Within r2SCAN meta-GGA, SrTiO₃ in the cubic Pm-3m structure with 3.7% of the Ti atoms replaced by Zr (6.2×10²⁰ cm⁻³) (periodic array of neutral dopants, at the undoped r2SCAN lattice, no spin-orbit coupling) (remark: not checked against measurements; forms that distort the whole host were lower) is found to have a number of free carriers per dopant atom in the host bands of 0.00.

chlorine transfer to the surface (MoCl₃* → MoCl₂* + Cl*) on Si-terminated Mo₃Si(110) with an initial Si adatom density of 17.7 nm⁻² (1.35 nm² cell) was studied in rev-vdW-DF2 (remark: the surface itself rearranges; the search may have missed a lower arrangement of the layer), where its stretched Mo-Cl bond length in the TS geometry (bond breaking) equals 3.14 Å, its ν‡ (magnitude of the imaginary frequency, fixed slab) equals 24 1/cm, its Bader charge on the adsorbate in the transition state (net) equals -1.32 e and its zero-point vibrational energy correction to the forward reaction barrier equals -0.01 eV.

Within DD-PBE0 on HSE06 geometries, a nearest-neighbor Y_Al–Zr_Al pair in α-alumina (charge 0, spin 1/2, about C3 symmetry, nucleus: O with 3 Al at 1.83 to 1.98 Å and 1 Zr at 2.05 Å, 2.05 Å from the atom with the most spin, mean of 3 alike) is found to have an isotropic ¹⁷O HFCC of -0.58 MHz, a ¹⁷O dipolar hyperfine coupling T (A∥ = a_iso + 2T) of -2.77 MHz and a local spin population from Voronoi analysis of 0.031 electrons.

Within r2SCAN meta-GGA, an added helium atom in amorphous Ti₄₂Si₈N₅₀ (in one cell, at the highest saddle of the easiest endless path, with nearby atoms Ti 1.80, N 1.97, Ti 2.07, Ti 2.11 Å away, without zero-point energy) (remark: not checked against measurements; a cell of the glass isn't fully settled; the settled glass's own saddles weren't calculated, which makes the barrier unsure; for H in metallic glasses such barriers are mostly above the measured ones; a learned potential made the glass) is found to have a Q_perm per atom, from He gas of 2.85 eV and a diffusion barrier of 2.37 eV.

Within r2SCAN+rVV10, H₂O₂ on unpassivated, bare Ta(110) (coverage 0.81 per nm², reacted: split into 2 × OH (on Ta), 1 O-O bond opened) is found to have a ΔE_c,nl on adsorption (nonlocal dispersion term) of -0.26 eV.

Within binary-encounter-Bethe (BEB) theory on G0W0 levels//ωB97X-D3(BJ), gaseous LiH (name: lithium hydride) (remark: this method missed its lab check) is found to have a peak value of the total electron ionisation cross-section Q_ion of 3.67 Å².

Within rev-vdW-DF2, Ti at the coincidence interface of Cu(111) with two sheets of 2H-MoS2 (one solute atom per 1.04 nm², matched at 19:12 surface cells, rotated by 6.6°, MoS2 strained by -0.2% and -0.2%) (remark: not checked against measurements; an idealized interface, with no sites tried inside the MoS2) is found to have a segregation energy at the most stable site, relative to a substitutional site in bulk Cu (negative = favorable segregation) of -0.49 eV.

the reaction HI* → H* + I* on Ru(0001) precovered with 1.3 cod per nm² (1.59 nm² cell, cod: 1,5-cyclooctadiene) was studied in rev-vdW-DF2 (remark: the saddle is mainly another motion than the bond's breaking), where its stretched I-H bond length in the TS geometry (bond breaking) equals 1.69 Å, its ν‡ (magnitude of the imaginary frequency, fixed slab) equals 150 1/cm, its Bader charge on the adsorbate in the transition state (net) equals 0.05 e and its zero-point vibrational energy correction to the forward reaction barrier equals -0.01 eV.